{"compound": "tetragonal diiron boride", "system": "(101) slab", "method": "r2SCAN", "surface energy [J/m^2]": 2.63}
{"compound": "Cs9(CN)2I7", "space_group": "P-3", "method": "r2SCAN", "magnetic moment [Bohr magnetons per atom]": 0.00}